Computed values

* (2×1)-reconstructed Si(100) with each dimer capped by one NH$_2$ and one H (NH$_2$ groups all on the same side of the row), MoO2Cl2 adsorbed, 1.18 nm² cell, gas at 10 Pa: transition-state theory on ωB97M-V//r2SCAN+rVV10 (remark: not checked against measurements) log10 θ$_{eq}$ of the intact molecule at 250 °C, neglecting reactions -3.5
* Ru(0001) with O adatoms occupying 25% of the hcp hollow sites in a (2×2) array, MoCl5 adsorbed on a full inhibitor layer of aniline (bound by aniline → C6H6N* + ½ H2; 4.0 per nm²), less one molecule per cell,, 1.76 nm² cell, gas at 10 Pa: transition-state theory on rev-vdW-DF2//r2SCAN+rVV10 (remark: not checked against measurements; with estimated vibrations) log10 θ$_{eq}$ of the intact molecule at 400 °C, neglecting reactions 0.0
* clean (100)-oriented TiN surface, dicarbonyl(cyclopentadienyl)(ethyl)ruthenium adsorbed on a full inhibitor layer of aniline (bound by aniline → C6H6N* + ½ H2; 4.5 per nm²), 1.78 nm² cell, gas at 10 Pa: transition-state theory on rev-vdW-DF2//r2SCAN+rVV10 (remark: not checked against measurements; with estimated vibrations) log10 θ$_{eq}$ of the intact molecule at 250 °C, neglecting reactions -10.9
* methylated amorphous SiO2 (a model of SiOCH), with 2.8 Si-CH3 and 1.4 OH per nm², (1,3-cyclohexadiene)(methylcyclopentadienyl)iridium adsorbed on a full inhibitor layer of (dimethylamino)trimethylsilane (bound by SiMe3(NMe2) + H* → SiC3H9* + C2H7N; 0.7 per nm²), 1.45 nm² cell, gas at 10 Pa: transition-state theory on optB88-vdW//r2SCAN+rVV10 (remark: not checked against measurements; one patch of a glass that a learned potential made; the slab may have a lower form; with estimated vibrations) log10 θ$_{eq}$ of the intact molecule at 250 °C, neglecting reactions -6.7
* bare Cu(111) surface, TiBr4 adsorbed on a full inhibitor layer of aniline (bound by aniline → C6H6N* + ½ H2; 5.4 per nm²), 1.48 nm² cell, gas at 10 Pa: transition-state theory on rev-vdW-DF2//r2SCAN+rVV10 (remark: not checked against measurements; with estimated vibrations) log10 θ$_{eq}$ of the intact molecule at 400 °C, neglecting reactions -10.9
* OH-terminated amorphous HfO$_2$ (6.7 OH nm⁻²), tetrakis(dimethylamido)hafnium adsorbed on a full inhibitor layer of phenylphosphonic acid (bound by PhPO3H2 + OH* → PC6H5O3* + H* + H2O; 3.3 per nm²), less one molecule per cell,, 1.19 nm² cell, gas at 10 Pa: transition-state theory on HSE06-D3(BJ)//r2SCAN+rVV10 (remark: not checked against measurements; one patch of a glass that a learned potential made; with estimated vibrations) log10 θ$_{eq}$ of the intact molecule at 250 °C, neglecting reactions -6.4
* bare C54-TiSi2(001), H2O adsorbed on a full inhibitor layer of aniline (bound by aniline → C6H6N* + H*; 4.5 per nm²), 1.57 nm² cell, gas at 10 Pa: transition-state theory on r2SCAN+rVV10 (remark: this method missed its lab check on layers' densities and losses; the slab has a lower form) log10 θ$_{eq}$ of the intact molecule at 250 °C, neglecting reactions -3.6
* disordered RuO$_2$ adlayer on Ru(0001) with surface OH coverage of 3.8 per nm² (model of native RuOx on Ru), bis(ethylcyclopentadienyl)ruthenium adsorbed on a full inhibitor layer of bis(dimethylamino)dimethylsilane (bound by SiMe2(NMe2)2 + H* → SiC4H12N* + C2H7N; 1.9 per nm²), 1.57 nm² cell, gas at 10 Pa: transition-state theory on optB88-vdW//r2SCAN+rVV10 (remark: not checked against measurements; its electronic state is in doubt; one patch of a glass that a learned potential made; with estimated vibrations) log10 θ$_{eq}$ of the intact molecule at 250 °C, neglecting reactions -5.5
* bare a-Al$_2$O$_3$, HfCl4 adsorbed on a full inhibitor layer of aniline (bound by aniline → C6H6N* + H*; 2.7 per nm²), 1.11 nm² cell, gas at 10 Pa: transition-state theory on HSE06-D3(BJ)//r2SCAN+rVV10 (remark: not checked against measurements; one patch of a glass that a learned potential made; with estimated vibrations) log10 θ$_{eq}$ of the intact molecule at 250 °C, neglecting reactions -1.0
* wurtzite CoO(0001) with 5.7 bridging OH per nm² (a model of cobalt's native oxide), MoO2Cl2 adsorbed on a full inhibitor layer of acetylacetone (enol) (bound by Hacac + OH* → C5H7O2* + H2O; 2.8 per nm²), 1.40 nm² cell, gas at 10 Pa: transition-state theory on rev-vdW-DF2//r2SCAN+rVV10 (remark: not checked against measurements; this method nearly closes the oxide's gap; with estimated vibrations) log10 θ$_{eq}$ of the intact molecule at 400 °C, neglecting reactions 0.0
* bare W(110) surface, MoCl5 adsorbed on a full inhibitor layer of HCOOH (bound by HCOOH → CHO2* + ½ H2; 7.4 per nm²), 1.48 nm² cell, gas at 10 Pa: transition-state theory on r2SCAN+rVV10 (remark: not checked against measurements; with estimated vibrations) log10 θ$_{eq}$ of the intact molecule at 400 °C, neglecting reactions -0.5
* bare Mo(110) surface, bis(ethylbenzene)molybdenum adsorbed on a full inhibitor layer of butylphosphonic acid (bound by BuPO3H2 → PC4H10O3* + ½ H2; 5.9 per nm²), less one molecule per cell,, 1.54 nm² cell, gas at 10 Pa: transition-state theory on r2SCAN+rVV10 (remark: not checked against measurements; the reference layer relaxed to a lower form; with estimated vibrations) log10 θ$_{eq}$ of the intact molecule at 250 °C, neglecting reactions -9.5
* uncovered cubic TaN(100) in a distorted form, MoO2Cl2 adsorbed on a full inhibitor layer of acetic acid (bound by AcOH → C2H3O2* + ½ H2; 5.2 per nm²), 1.54 nm² cell, gas at 10 Pa: transition-state theory on r2SCAN+rVV10 (remark: not checked against measurements; the adsorbed precursor is ionized, so this holds only at about one per cell; the ideal slab's distortion is peculiar to this cell; with estimated vibrations) log10 θ$_{eq}$ of the intact molecule at 400 °C, neglecting reactions -5.2
* clean (100)-oriented TiC surface, tricarbonyl(2,3-dimethylbutadiene)ruthenium adsorbed, 1.21 nm² cell, gas at 10 Pa: transition-state theory on optB88-vdW//r2SCAN+rVV10 (remark: not checked against measurements) log10 θ$_{eq}$ of the intact molecule at 250 °C, neglecting reactions -0.7
* amorphous WO3 with 4.1 OH per nm² (a model of tungsten's native oxide), carrying the product of O-H* + RuCp2 → O-Ru(C5H5)* + CpH, H2 adsorbed, 1.46 nm² cell, gas at 10 Pa: transition-state theory on HSE06-D3(BJ)//r2SCAN+rVV10 (remark: not checked against measurements; one patch of a glass that a learned potential made; the precursor's own reaction is doubtful) log10 θ$_{eq}$ of the intact molecule at 250 °C, neglecting reactions -6.8
* OH-terminated amorphous TiO$_2$ (4.1 OH nm⁻²), bis(acetylacetonato)dicarbonylruthenium adsorbed, 1.46 nm² cell, gas at 10 Pa: transition-state theory on r2SCAN+rVV10 (remark: not checked against measurements; a lower, reacted state exists; one patch of a glass that a learned potential made) log10 θ$_{eq}$ of the intact molecule at 250 °C, neglecting reactions -4.7
* amorphous Si3N4 with 4.3 NH2 and 4.3 NH per nm², bis(N,N'-diisopropylacetamidinato)manganese adsorbed, 2.33 nm² cell, gas at 10 Pa: transition-state theory on optB88-vdW//r2SCAN+rVV10 (remark: not checked against measurements; one patch of a glass that a learned potential made; the adsorbed molecule has a nearly broken bond; the slab has a lower form) log10 θ$_{eq}$ of the intact molecule at 250 °C, neglecting reactions -4.4
* H-terminated Si$_{0.5}$Ge$_{0.5}$(100)-(2×1) (one H per dimer atom), GeCl4 adsorbed, 1.22 nm² cell, gas at 10 Pa: transition-state theory on r2SCAN+rVV10 (remark: not checked against measurements; one random arrangement of the alloy) log10 θ$_{eq}$ of the intact molecule at 250 °C, neglecting reactions -9.3
* hydroxylated (0001) face of hexagonal La$_2$O$_3$ at an areal OH density of 10.0 nm⁻², MoO2Cl2 adsorbed on a full inhibitor layer of aniline (bound by aniline + OH* → C6H6N* + H2O; 3.3 per nm²), 1.20 nm² cell, gas at 10 Pa: transition-state theory on rev-vdW-DF2//r2SCAN+rVV10 (remark: not checked against measurements; the slab has a lower form; the surface has many forms, and lower ones may exist; with estimated vibrations) log10 θ$_{eq}$ of the intact molecule at 400 °C, neglecting reactions -8.5
* Mo native oxide, modeled as a-MoO$_3$ with 4.1 OH/nm², MoO2Cl2 adsorbed on a full inhibitor layer of ethanol (bound by EtOH + OH* → C2H5O* + H2O; 3.4 per nm²), less one molecule per cell,, 1.46 nm² cell, gas at 10 Pa: transition-state theory on rev-vdW-DF2//r2SCAN+rVV10 (remark: not checked against measurements; one patch of a glass that a learned potential made; with estimated vibrations) log10 θ$_{eq}$ of the intact molecule at 400 °C, neglecting reactions -9.0
* bare Co(0001), H2 adsorbed on a full inhibitor layer of acetylacetone (enol) (bound by Hacac → C5H7O2* + ½ H2; 2.7 per nm²), 1.47 nm² cell, gas at 10 Pa: transition-state theory on optB88-vdW//r2SCAN+rVV10 (remark: r2SCAN+rVV10 missed its lab check on layers' densities and losses) log10 θ$_{eq}$ of the intact molecule at 250 °C, neglecting reactions -7.8
* bare Pt(111) surface, tetrakis(dimethylamido)hafnium adsorbed on a full inhibitor layer of acetic acid (bound by AcOH → C2H3O2* + ½ H2; 7.2 per nm²), less one molecule per cell,, 1.67 nm² cell, gas at 10 Pa: transition-state theory on r2SCAN+rVV10 (remark: not checked against measurements; the inhibitors move aside, over an unknown barrier; with estimated vibrations) log10 θ$_{eq}$ of the intact molecule at 250 °C, neglecting reactions -6.9